DFT results

With r²SCAN+U, we obtain for AlVBO5 in P21/c a volume of 10 A^3/atom.